Computed values

Within WC, CaCdNi5Zn5 [No. 156] is found to have an electronic density of states near the Fermi level (within about 0.4 eV) of 0.636 states/eV per atom.